[PET-MAD-S 1.6 (machine-learned potential)] Nb3CAs (space group Cmcm): bulk modulus B0 = 182 GPa
[PET-OMat-S (machine-learned potential)] Zr2AsN (space group P4/mmm): bulk modulus B0 = 162 GPa
[SevenNet-0 (machine-learned potential)] Pu4As3P (space group Pm-3m): bulk modulus B0 = 74 GPa
[PBEsol] MgAgCuIn (space group F-43m): bulk modulus B0 = 88 GPa
[r2SCAN] Rb2KTa3O9 (space group P3m1): bulk modulus B0 = 144 GPa
[EAM (force field)] Mo5Ag (space group C2/m): bulk modulus B0 = 195 GPa
[SevenNet-l3i5 (machine-learned potential)] Y2HfN3 (space group P-3m1): bulk modulus B0 = 196 GPa
[PBEsol] AlNb2W5 (space group Pm): bulk modulus B0 = 253 GPa
[MACE-MPA-0 (machine-learned potential)] Ca3Ni7SiGe (space group R3m): bulk modulus B0 = 86 GPa
[SevenNet-0+D3(BJ) (machine-learned potential)] Mg2HfTiO6 (space group R3): bulk modulus B0 = 168 GPa
[rVV10] ZrVTe4 (space group P2/m): bulk modulus B0 = 33 GPa
[PET-MAD-S 1.6 (machine-learned potential)] CsHBr2 (space group I4/mcm): bulk modulus B0 = 11 GPa
[PET-OMat-S (machine-learned potential)] Be2SbN3 (space group Cmc21): bulk modulus B0 = 162 GPa
[r2SCAN] Ca3LaPt2Si2 (space group Pm): bulk modulus B0 = 59 GPa
[SevenNet-l3i5 (machine-learned potential)] La2SeSO2 (space group Cmc21): bulk modulus B0 = 81 GPa
[PBEsol] Cs2NaAs (space group P63/mmc) (remark: doubtful: it relaxed to a cell whose proportions differ from the given one's by over 8%): bulk modulus B0 = 12 GPa